Simulation summary

1. RhH(PF3)4* → RhH(PF3)3* + PF3* on NH/Rh(111) (NH precoverage = 5.7 nm⁻²), 1.57 nm² of surface per periodic cell: rev-vdW-DF2 (remark: this method missed its lab check on clean surfaces' barriers; any barrier to entering the layer is left out) transition-state energy referenced to the vapor-phase reactant -0.91 eV
2. the reaction Ni(CH2CHCH2)(Cp)* → Ni(CH2CHCH2)* + (Cp)* on Ni-terminated δ-Ni2Si(100) (axes b < a < c) precovered with 2.9 N(CH3)2 per nm², 1.05 nm² cell: RPBE//rev-vdW-DF2 (remark: the barrier may be too high, as the path starts above the reactants' lowest state; the layer rearranges into a higher form than its reference, and a lower one may exist) transition-state energy referenced to the vapor-phase reactant 2.36 eV
3. the reaction Ir(C2H4)2(Cp)* → Ir(C2H4)(Cp)* + C2H4* on Ir(211) precovered with 5.5 H per nm², 1.82 nm² cell: optB88-vdW//rev-vdW-DF2 (remark: the same calculation in rev-vdW-DF2 missed its lab check on clean surfaces' barriers) transition-state energy referenced to the vapor-phase reactant -2.49 eV
4. the reaction AlCl3* → AlCl2* + Cl* on Al/Ir-terminated IrAl(110) precovered with 3.9 Al per nm², 1.02 nm² cell: r2SCAN+rVV10//rev-vdW-DF2 (remark: the same calculation in rev-vdW-DF2 missed its lab check on clean surfaces' barriers) transition-state energy referenced to the vapor-phase reactant -1.59 eV